According to PET-MAD-S 1.6 (machine-learned potential), Cd_Ag in Ca3Ag2Zn (C2/m, monoclinic) (1 out of 8) has an energy of substitution of -0.13 eV.

At the r2SCAN+D3(BJ) level, I substituting for Se (site 2 of 5) in Ti2Sn3Se10 (P-1) (1 in 20) shows an energy of substitution of -0.53 eV.

According to MACE-MPA-0 (machine-learned potential), Mo_W (site 1 of 2) in W2VSnS8 (Cm, monoclinic) (1 out of 4) (remark: doubtful: it includes the strain energy of another functional's geometry) has an energy of substitution of -0.13 eV.

According to r2SCAN-L, Re_Ta in L12 TaRh3 (1 out of 8) (remark: doubtful: it includes the strain energy of another functional's geometry) has an energy of substitution of 2.23 eV.

According to OFR2, Cd_Ir in IrO2 (P4_2/mnm, tetragonal) (1 out of 8) (remark: doubtful: it includes the strain energy of another functional's geometry) has an energy of substitution of 0.91 eV.

At the TM level, Nb_Ti in L12 TiPd3 (1 out of 8) (remark: doubtful: it includes the strain energy of another functional's geometry) shows an energy of substitution of 1.34 eV.

At the DFT-PBEsol level, Ir_Co (4-fold site) in Hf2Co12Si7 (P-6, hexagonal) (1 out of 24) shows an energy of substitution of -0.09 eV.

According to r2SCAN+SOC, Cd substituting for Zn (site 6 of 8) in Zn8S5Te3 (P3m1) (1 in 32) has an energy of substitution of 0.18 eV.

According to DFT (r2SCAN), Ni_Cu in LaCu2Sb2Se2O4 (Fmmm, orthorhombic) (1 out of 6) (remark: doubtful: it includes the strain energy of another functional's geometry) has an energy of substitution of 0.09 eV.

According to DFT-PBEsol, P_Se (site 3 of 4) in MgCd5Se4Te2 (P3m1, trigonal) (1 out of 12) has an energy of substitution of 1.85 eV.

At the hybrid DFT (HSE06) level, C substituting for N in r-BN (R3m) (1 in 32) (remark: doubtful: it includes the strain energy of another functional's geometry) shows an energy of substitution of 4.37 eV.

At the optB88-vdW level, Ge_O in Ag3NO3Se (R3c, rhombohedral) (1 out of 12) (remark: doubtful: it includes the strain energy of another functional's geometry) shows an energy of substitution of 0.88 eV.

At the DFT-PBEsol level, La_Ti in TiS3 (P2_1/m, monoclinic) (1 out of 8) (remark: doubtful: it includes the strain energy of another functional's geometry) shows an energy of substitution of 0.28 eV.

According to r2SCAN+SOC, W_V in ZrVAg (P4/nmm, tetragonal) (1 out of 8) (remark: doubtful: it includes the strain energy of another functional's geometry) has an energy of substitution of -0.02 eV.

According to r2SCAN+rVV10, Te_S in K2MoO2S2 (C2/c, monoclinic) (1 out of 8) has an energy of substitution of 1.31 eV.

According to DFT (r2SCAN), Sn substituting for Sb in Ti3Sb (Pm-3n) (1 in 8) has an energy of substitution of 0.42 eV.